Computed values

- Ba3La [Pmm2]: mBEEF (remark: doubtful) mean Fermi velocity 2.016 10⁵ m/s
- ZrAuGe$_2$ [P4/mmm]: DFT (PBEsol) (remark: doubtful) mean Fermi velocity 5.992 10⁵ m/s
- Al$_3$Y [Pm$\bar{3}$m], on the lattice of Mg3Y: TM (remark: doubtful) mean Fermi velocity 5.445 10⁵ m/s
- CdRh$_2$Zn [Fm$\bar{3}$m]: r2SCAN meta-GGA (remark: doubtful) mean Fermi velocity 5.321 10⁵ m/s
- La$_2$AgMg [Amm2]: DFT (PBEsol) mean Fermi velocity 3.336 10⁵ m/s, shear modulus (Hill average) 15.53 GPa, Young's modulus (Hill average) 40.81 GPa, Poisson's ratio (Hill average) 0.314, longitudinal speed of sound in a polycrystal 3.036 km/s, transverse speed of sound in a polycrystal 1.581 km/s
- Re$_3$Ga [Fm$\bar{3}$m]: HISS (remark: doubtful) mean Fermi velocity 3.900 10⁵ m/s
- Zr$_3$Te [P4/mmm]: r2SCAN+rVV10 (remark: doubtful) mean Fermi velocity 3.213 10⁵ m/s
- TiIr [Pm-3m]: HSE06 hybrid DFT (remark: doubtful) mean Fermi velocity 3.219 10⁵ m/s
- BaCu$_3$ [R$\bar{3}$m], on the lattice of BaPt3: HSEsol (remark: doubtful) mean Fermi velocity 6.549 10⁵ m/s
- V$_2$MoRh [Fm$\bar{3}$m]: vdW-DF2 (remark: doubtful) mean Fermi velocity 2.093 10⁵ m/s
- ZrTiPdIn [P4mm]: HSE06 hybrid DFT (remark: doubtful) mean Fermi velocity 3.676 10⁵ m/s
- CaGe [Cmcm], +1.5% biaxial strain in the (001) plane: HSE06 hybrid DFT (remark: doubtful) mean Fermi velocity 4.074 10⁵ m/s